{"formula": "stannite Ag2ZnSnS4", "xc": "derived from AMSET without the carriers' screening of phonons (r2SCAN's bands fitted to HSE06's, with spin-orbit coupling), and from the phonons' Boltzmann equation (r2SCAN+rVV10)", "zT_max (n-type, 300 K, calculated κ_lat)": 0.082}
{"formula": "Cu2CdGeSe3S", "sg": "Cm", "xc": "derived from AMSET without the carriers' screening of phonons (r2SCAN's bands fitted to HSE06's, with spin-orbit coupling), and from the phonons' Boltzmann equation (r2SCAN)", "zT_max (n-type, 300 K, calculated κ_lat)": 0.0446}
{"formula": "CuGaSnSe4", "sg": "I-4", "xc": "derived from AMSET without the carriers' screening of phonons (r2SCAN's bands fitted to HSE06's, with spin-orbit coupling), and from the phonons' Boltzmann equation (r2SCAN)", "zT_max (n-type, 300 K, calculated κ_lat)": 0.0262}